Task: estimate the r2SCAN+D3(BJ)-ATM result for trigonal BaSrSeSO8 in P3m1, #156.
Answer: mean electronic relative permittivity 2.449, long-wavelength refractive index (mean over directions) 1.565 and birefringence (extraordinary less ordinary index) -0.021

Q: What does r2SCAN+rVV10 give for SnGe2Si2 in R3m (remark: doubtful: it includes the strain energy of another functional's geometry)?
A: The formation energy is 0.10 eV/atom.